According to r²SCAN, monoclinic Au6Pd2Ta [C2/m, #12] has an elastic tensor component C44 of 73.5 GPa, an elastic tensor component C55 of 40.2 GPa, an elastic tensor component C66 of 29.7 GPa, an elastic tensor component C15 of 0.1 GPa, an elastic tensor component C25 of 2.9 GPa and an elastic tensor component C35 of 2.3 GPa.

At the r²SCAN level, hexagonal In3PdSr2 [P63/mmc, #194] shows an elastic tensor component C11 of 84.1 GPa, an elastic tensor component C12 of 30.7 GPa, an elastic tensor component C13 of 31.1 GPa, an elastic tensor component C33 of 103 GPa and an elastic tensor component C44 of 29.8 GPa.

According to r2SCAN+U, marinite CoLi2O8S2 has an elastic tensor component C44 of 40.7 GPa, an elastic tensor component C55 of 26.1 GPa, an elastic tensor component C66 of 29.9 GPa, an elastic tensor component C15 of 4.0 GPa, an elastic tensor component C25 of 1.3 GPa and an elastic tensor component C35 of -2.1 GPa.

At the r2SCAN+U level, monoclinic Cu2NiO5Si [C2/m, #12] shows an elastic tensor component C44 of 49.2 GPa, an elastic tensor component C55 of 57.1 GPa, an elastic tensor component C66 of 53.6 GPa, an elastic tensor component C15 of -41.0 GPa, an elastic tensor component C25 of -0.4 GPa and an elastic tensor component C35 of -46.1 GPa.

At the r²SCAN level, hexagonal DyHg2 [P6/mmm, #191] shows an elastic tensor component C11 of 152 GPa, an elastic tensor component C12 of 70.4 GPa, an elastic tensor component C13 of 44.4 GPa, an elastic tensor component C33 of 90.3 GPa and an elastic tensor component C44 of 27.8 GPa.

At the r²SCAN level, BaMgGaGe2 [I-4m2] shows an elastic tensor component C11 of 90.4 GPa, an elastic tensor component C12 of 25.8 GPa, an elastic tensor component C13 of 39.7 GPa, an elastic tensor component C33 of 52.3 GPa, an elastic tensor component C44 of 25.0 GPa and an elastic tensor component C66 of 34.3 GPa.

According to r²SCAN, rhombohedral ordered W0.25Mo0.75 [R-3m, #166] has an elastic tensor component C11 of 457 GPa, an elastic tensor component C12 of 189 GPa, an elastic tensor component C13 of 207 GPa, an elastic tensor component C33 of 441 GPa, an elastic tensor component C44 of 151 GPa and an elastic tensor component C14 of 24.9 GPa.

According to r²SCAN, Ca2Pt2Si [Fdd2] has an elastic tensor component C44 of 27.2 GPa, an elastic tensor component C55 of 49.4 GPa and an elastic tensor component C66 of 45.3 GPa.